Computed values

Compound	Case	Method	Remark	Result
dissociation of adsorbed Al(CH3)3 into adsorbed Al(CH3)2 and CH3 on Cu-precovered, Al-terminated θ-CuAl2(001) (21.9 Cu/nm²)	1.46 nm² cell	r2SCAN+rVV10//rev-vdW-DF2	the same calculation in rev-vdW-DF2 missed its lab check on clean surfaces' barriers; the surface itself rearranges; the layer rearranges into a lower form than its reference; an adsorbed state may be short-lived; the layer has a lower arrangement that the search missed; the barrier may be too high, as the path starts above the reactants' lowest state; counts from the reactant's rearranged layer; the top may be too high, as its layer is in a higher form than the reactant's; the layer is metastable	intrinsic activation energy of the surface step, from the adsorbed reactant 0.40 eV
the reaction Al(C2H5)(MeCp)* → Al(C2H5)* + (MeCp)* on Al/Sc-terminated Al3Sc(111)	-	RPBE//rev-vdW-DF2	-	intrinsic activation energy of the surface step, from the adsorbed reactant 0.05 eV
AlH3Br(ads) → AlH3(ads) + Br(ads) on the W(110) surface	-	RPBE//rev-vdW-DF2	-	intrinsic activation energy of the surface step, from the adsorbed reactant 0.85 eV
SiCl* dissociation to Cl* and Si* on the Co(0001) surface	-	r2SCAN+rVV10//rev-vdW-DF2	the same calculation in rev-vdW-DF2 missed its lab check	intrinsic activation energy of the surface step, from the adsorbed reactant 0.44 eV
Si2(ads) → 2 Si(ads) on Rh(211)	-	rev-vdW-DF2	this method missed its lab check; an adsorbate's atoms are at most weakly bonded to each other; the barrier may be too low, as DFT didn't follow the whole path	intrinsic activation energy of the surface step, from the adsorbed reactant 0.53 eV
bond cleavage in Mo(NH)Br3* yielding Mo(NH)Br2* and Br* on the Mo/N-terminated (001) facet of β-phase Mo2N	-	RPBE//rev-vdW-DF2	the program warned about an electronic state	intrinsic activation energy of the surface step, from the adsorbed reactant 0.26 eV
decomposition of adsorbed MoBr to Mo and Br adatoms on Si-terminated tetragonal-phase MoSi2(112) already carrying 12.1 O adatoms per square nanometer	1.24 nm² cell	rev-vdW-DF2	this method missed its lab check on clean surfaces' barriers; the surface itself rearranges; the layer rearranges into a higher form than its reference, and a lower one may exist; the layer has a lower arrangement that the search missed; may include a further rebuilding of the surface	intrinsic activation energy of the surface step, from the adsorbed reactant 0.22 eV
formation of surface-bound ethylcyclopentadienyl and SiCl2 from adsorbed cyclo[C(CH2CH3)(SiCl2)CHCHCHCH] on the mixed Ni–Si termination of NiSi(111)	-	optB88-vdW//rev-vdW-DF2	the same calculation in rev-vdW-DF2 missed its lab check; a lower path, on which other bonds change too, may exist; a much lower path may exist	intrinsic activation energy of the surface step, from the adsorbed reactant 1.63 eV
CH3NH2* → CH3* + NH2* on N/Ti-terminated TiN(100)	-	RPBE//rev-vdW-DF2	-	intrinsic activation energy of the surface step, from the adsorbed reactant 2.08 eV; transition-state energy referenced to the vapor-phase reactant 1.72 eV
the reaction cyclo[CH2CH2CH2CH2CH2CH2CHCH]* → cyclo[CH2CH2CH2CHCH2CH2CHCH]* + H* on Si-terminated IrSi(011) (axes b < a < c)	-	rev-vdW-DF2	this method missed its lab check	intrinsic activation energy of the surface step, from the adsorbed reactant 1.85 eV; transition-state energy referenced to the vapor-phase reactant 0.43 eV
CH3NCH(ads) → CH3NC(ads) + H(ads) on the Mo(111) surface	-	optB88-vdW//rev-vdW-DF2	the same calculation in rev-vdW-DF2 missed its lab check	intrinsic activation energy of the surface step, from the adsorbed reactant 0.37 eV
reaction Ti(CH3)2Cp2* → Ti(CH2)(CH3)Cp2* + H* on Si-terminated C54-TiSi2(111)	-	optB88-vdW//rev-vdW-DF2	the same calculation in rev-vdW-DF2 missed its lab check	intrinsic activation energy of the surface step, from the adsorbed reactant 0.63 eV; transition-state energy referenced to the vapor-phase reactant -0.18 eV